Calculated properties

According to BEEF-vdW, the (100) surface plane of LaZn3Si [I4mm] (slab thickness = 8.3 Å) has an E_vac − E_F of 3.86 eV.
At the r2SCAN level, the (11-20) surface plane of CoAu2AgIn [P3m1] (slab thickness = 4.3 Å) (remark: doubtful: the cells may differ in a second way, such as a distortion that only some of them made, so their differences needn't come from the stated change) shows an E_vac − E_F of 4.25 eV.
According to HSE06, the (110) surface plane of ordered Sr1.5Ca0.5Zn [P4mm] (slab thickness = 8.1 Å) has an E_vac − E_F of 2.75 eV.
According to r2SCAN, the (110) surface of W2Mo3 [I4/mmm] (4.4 Å film) has an E_vac − E_F of 4.52 eV.